Simulation summary

At the r2SCAN level, PdIn (Pm-3m) (remark: without LO-TO splitting) shows a top zone-centre optical mode of 141 cm^-1.

At the PBEsol level, AuIn3 (Pm-3n) (remark: without LO-TO splitting) shows a top zone-centre optical mode of 192 cm^-1.

At the PET-OMAD-S (machine-learned potential) level, a nanosheet of platinum diselenide (remark: without LO-TO splitting) shows a top zone-centre optical mode of 237 cm^-1.

At the PBE level, ordered AlAs0.5P0.5 (P-4m2) (remark: without LO-TO splitting) shows a top zone-centre optical mode of 405 cm^-1.